Computed values

In5YCa4 (space group P4/mmm)
functional: PBEsol
atomic volume: 26.9 A^3/atom

HfMn2 (space group P63/mmc), (10-10) surface, 12.6 Å film
functional: r²SCAN
remark: doubtful: the cell isn't fully relaxed
surface energy per unit area: 1.79 J m⁻²

In2Ag3Au8 (space group Cmmm), (110) slab, film thickness 21.0 Å
functional: TM
E_vac − EF: 4.57 eV

full-Heusler FeCo2Si, In at the Fe position, substituted fraction x = 1/8
functional: HSEsol
mean density of states in a window of roughly ±0.4 eV centred on EF: 0.118 states/eV per atom
near-EF spin polarization: 96.60 %
total spin moment per cell: 43 Bohr magnetons
maximum site-projected spin moment: 3.286 Bohr magnetons

ZnAg6Au5 (space group Immm), (001) slab, film thickness 12.0 Å
functional: r²SCAN+D4
mean density of states in a window of roughly ±0.2 eV centred on EF: 0.253 states/eV per atom

tetragonal magnesium fluoride, (110) slab, film thickness 13.1 Å
functional: AM05
surface energy per unit area: 0.67 J m⁻²

Mo3V4 (space group R-3m), (0001) slab, film thickness 18.6 Å
functional: LDA
E_vac − EF: 3.60 eV

Sn3Pt2 (space group R-3c), (10-11) slab, film thickness 11.1 Å
functional: HISS
calculated band-gap energy: 0.00 eV

In4GaP3As2 (space group Imm2), (100) surface, 4.1 Å film
functional: HSEsol
calculated smallest direct gap: 2.305 eV

AgMnSe2 (space group P-3m1)
functional: HSE12
maximum site-projected spin moment: 4.420 Bohr magnetons

Mg2Cd6S3Se5 (space group Cm), neutral Se-on-S antisite (site 3 of 3), 32-atom cell
functional: r²SCAN
avg. 1NN radial relaxation around the defect (+ outward, − inward): 0.079 Å
maximum host-atom displacement: 0.101 Å

Al5NiRh6 (space group Cmmm), (010) slab, film thickness 18.8 Å
functional: PBEsol
surface energy per unit area: 2.25 J m⁻²